DFT results

(NH4)2Te (space group Fm-3m) was studied in HSE, where its theoretical least direct gap equals 3.96 eV.

O23 Si12 (space group P2₁) was studied in r²SCAN, where its theoretical least direct gap equals 5.02 eV.